AlPtSr2 in No. 160, (11-20) facet, 6.5 Å thick film; MS-B86bl; vacuum work function: 2.67 eV
RhPoAt in No. 12; r²SCAN+D3(BJ); average interlayer distance d: 6.209 Å
AlCd2AgSe4 in No. 121, (1 0 0) facet, 15.0 Å thick film; PBEsol; electron affinity: 5.05 eV
SnNi2Ti in No. 225, (1 1 0) facet, 4.3 Å thick film; HSE12s+SOC; theoretical band gap: 0.00 eV; vs lab value: bulk SnNi2Ti (Heusler, Fm-3m): band gap 0 eV (a metal, no gap)
Zn2CdSTe2 in No. 21, neutral antisite Te on the Cd sublattice, 24 atoms/cell; PBEsol; DOS near E_F (about ±0.4 eV): 0.110 states/eV per atom
CdI2-type zirconium ditelluride, Lu dopant on a Zr site, substitution level 1/9; HSE06+D3(BJ); DOS near E_F (about ±0.4 eV): 0.150 states/eV per atom
AgInSeTe in R3m; PBEsol; DOS near E_F (about ±0.2 eV): 0.279 states/eV per atom; mean Fermi speed: 3.429 10⁵ m/s; shear modulus (VRH average): 9.18 GPa; Hill Young's modulus E_H: 25.89 GPa; elastic modulus C11: 64.19 GPa; elastic modulus C12: 49.29 GPa
AlSCl in No. 156, atomically thin sheet, 1 monolayer; SG4 (remark: doubtful); ionisation energy: 7.66 eV